At the AM05 level, AgSn2Te3 (Immm) shows a calculated energy gap of 0.00 eV.
At the HISS level, In5NP4 (R3m) shows a calculated energy gap of 0.30 eV.